Calculated properties

[r2SCAN+rVV10] H-terminated Si(100)-(2×1) (one H per dimer atom), etch step (*Si)2(*SiH)Si• + CH3Cl(g) → (*Si)2(*SiH)SiCl + CH3(g) (the dangling bond taking Cl from CH3Cl), supercell cross-section 1.18 nm²: zero-point vibrational energy (ZPVE) correction to the barrier height from the adsorbed state = -0.06 eV, change in zero-point energy from the separated reactants to the transition state = -0.05 eV, vibrational zero-point correction to ΔE_ads of the unreacted molecule = 0.01 eV, ZPVE term in ΔEr (sep. reactants → sep. products) = -0.17 eV
[rev-vdW-DF2] α-cristobalite SiO2(101) slab bearing 4.9 single silanols (≡Si-OH) per square nanometer of surface, band of the wag of CH2 bonded to two C (mixed with the wag of CH2 bonded to C and N; bend of OH bonded to Si; the higher in wavenumber of 2 such; one mode per cell) at the reacting site after the step O-H* + SiMe3(NC4H8) → O-SiMe2(NC4H8)* + CH4, supercell cross-section 1.6 nm² (remark: not checked against measurements; the product may have lower forms): surface-normal component of the infrared intensity per cell = 0.5 km/mol